Calculations on Cu₂NbV₃P₆O₂₄ (P1) with DFT-HSE06 yield a sizes of the largest moments within atomic spheres (V) of 1.52 μB and a sizes of the largest moments within atomic spheres (Cu) of 0.72 μB.
With DFT-r2SCAN, we obtain for Pd₃Ni₄Co (I4/mmm) an absorption of a small sphere in water (400 to 700 nm) of 16 μm²/μm³ and an absorption of a small sphere in water (700 to 1350 nm) of 2.9 μm²/μm³.
Calculations on K₄CoP₂O₈ (C2/m) with r²SCAN+U yield a mean Bader charge (K) of 0.86 e, a mean Bader charge (Co) of 1.42 e, a mean Bader charge (P) of 3.84 e and a mean Bader charge (O) of -1.57 e.
Calculations on ZrPbO₃ (Amm2) with DFT-HSE06 yield a computed least direct gap of 3.99 eV, a computed band gap with spin-orbit coupling of 3.42 eV and a computed least direct gap with spin-orbit coupling of 3.72 eV.
With DFT-r2SCAN, we obtain for SrY3In2 (Pmc21) an electrons per atom (filled shells, Y 4d) of 2.0, a band centre from the Fermi level (filled shells, Y 4d) of -1.42 eV, an electrons per atom (filled shells, In 5s) of 1.3, a band centre from the Fermi level (filled shells, In 5s) of -5.61 eV, an electrons per atom (filled shells, In 5p) of 2.8 and a band centre from the Fermi level (filled shells, In 5p) of -1.54 eV.
Calculations on antimony-121 Mössbauer spectra of CaSrSb₄ (Pm) with r²SCAN+rVV10 yield a mean isomer shift against InSb of -1.17 mm/s.
Calculations on Al₄PdSi (R3̄m) with DFT-r2SCAN yield an interband ε2 (3 eV) of 21 and an interband ε2 (5 eV) of 6.1.
With DFT-r2SCAN, we obtain for AlTiRh₂ (I4/mmm) a volume of 14.0 Å³ per atom.
With DFT-r2SCAN, we obtain for Sn₃Ni₁₂Fe (P4/mmm) a shear modulus of 90.5 GPa, a Young's modulus of 234 GPa, a Poisson ratio of 0.30, a density of 9.54 g/cm³, a hydrostatic bulk modulus of 191 GPa and a universal anisotropy index of 0.41.
With DFT-r2SCAN, we obtain for Pa₂GeSbH₂ (P3̄m1) a formation energy of -0.61 eV per atom.
Calculations on SnPd₉Mn₂ (P4/mmm) with DFT-r2SCAN yield a log moment slope with log volume of 0.22 and a hydrostatic bulk modulus of 163 GPa.
Calculations on PbRb₂P₂O₇ (C2/c) with DFT-r2SCAN yield an energy above hull of 8 meV/atom, a cohesive energy of 4.89 eV/atom, a density of 4.65 g/cm³ and a formation energy with spin-orbit coupling of -2.281 eV/atom.
Calculations on antimony-121 Mössbauer spectra of Au₂Gd₅Sb (I4/mcm) with DFT-r2SCAN yield an isomer shift against InSb (Sb) of 1.64 mm/s, a quadrupole coupling (Sb) of -1.08 mm/s, a field gradient Vzz (Sb) of 2.46 ×10²¹ V/m² and a field gradient's asymmetry (Sb) of 0.00.
With DFT-r2SCAN, we obtain for YScMg2Pd4 (R-3m) a nearest neighbours (Sc–Pd) of 2.73 Å, a nearest neighbours (Mg–Pd) of 2.77 Å and a nearest neighbours (Y–Pd) of 2.90 Å.
With DFT-r2SCAN, we obtain for Co₅NiTe₈ (F4̄3m) a computed band gap with spin-orbit coupling of 0.00 eV.
With r²SCAN+rVV10, we obtain for Hg₃Rb₂Cl₈ (C2/m) a nearest neighbours (Hg–Cl) of 2.34 Å and a nearest neighbours (Rb–Cl) of 3.26 Å.